First-principles data

Mn1 S1 Te1 [F-43m] | r2SCAN meta-GGA | density 6.147 g/cm³ | mean distance to the nearest neighbour 2.355 Å | lattice constant a 9.752 Å | mean distance from the Mn site to its 3 nearest neighbours 2.176 Å
ordered GaAs0.5Sb0.5 [Pmn21] | HISS+SOC | calculated smallest direct gap 0.901 eV; vs measured: GaAs0.5Sb0.5 (alloy, F-43m): band gap 0.81 eV